Q: What does r²SCAN give for TaNb$_{6}$Pd (I4/mmm, No. 139)?
A: The states at Fermi level with spin-orbit coupling is 0.74 per eV per atom.

Q: What does r²SCAN give for Ta$_{4}$SiB (P4/mcc, No. 124)?
A: The states at Fermi level with spin-orbit coupling is 0.36 per eV per atom and the cohesive energy with spin-orbit coupling is 7.47 eV/atom.

Q: What does r²SCAN give for MnAuSn (F-43m)?
A: The states at Fermi level with spin-orbit coupling is 0.28 per eV per atom.

Task: estimate the r2SCAN+rVV10 result for AuGaTe3 (P-1).
Answer: states at Fermi level with spin-orbit coupling 0.05 per eV per atom

Q: What does r²SCAN give for LaYPt$_{4}$In$_{2}$ (P$\bar{6}$m2, No. 187)?
A: The states at Fermi level with spin-orbit coupling is 0.47 per eV per atom.

Task: estimate the r2SCAN+rVV10 result for Sn$_{2}$TeSe (R3m, No. 160).
Answer: states at Fermi level with spin-orbit coupling 0.06 per eV per atom

Q: What does r²SCAN give for WFeRh$_{2}$ (P4/mmm, No. 123)?
A: The states at Fermi level with spin-orbit coupling is 0.42 per eV per atom and the cohesive energy with spin-orbit coupling is 5.78 eV/atom.

Q: What does r²SCAN give for Hf3NiPd3As4 (Pm)?
A: The states at Fermi level with spin-orbit coupling is 0.10 per eV per atom.

Task: estimate the r²SCAN result for ZrTaGa (Ima2).
Answer: states at Fermi level with spin-orbit coupling 0.41 per eV per atom

Q: What does r²SCAN give for Y$_{2}$Rh$_{3}$PtIn$_{2}$ (P3m1, No. 156)?
A: The states at Fermi level with spin-orbit coupling is 0.53 per eV per atom.

Task: estimate the r²SCAN result for Sc$_{2}$CoSn$_{2}$ (I4$_{1}$/amd, No. 141).
Answer: states at Fermi level with spin-orbit coupling 0.32 per eV per atom

Q: What does r²SCAN give for La$_{2}$IrPtZn (P4/nmm, No. 129)?
A: The states at Fermi level with spin-orbit coupling is 0.43 per eV per atom and the cohesive energy with spin-orbit coupling is 4.95 eV/atom.